Computed values

GaIn3P4 (Cm) by PBEsol -> orientationally averaged effective hole mass (harmonic average) 0.133 m₀